First-principles data

- bare MgO(100), Si atom (bonded to N and 3 C) of intact adsorbed SiMe3(NMe2), coverage 0.71 per nm²: r2SCAN ΔSCF on r2SCAN+rVV10 geometries (remark: its lab check passed, but had no case like this) core-level Si 2p3/2 binding energy (from the vacuum level of the adsorbate-free surface, calibrated to one measured line) 105.74 eV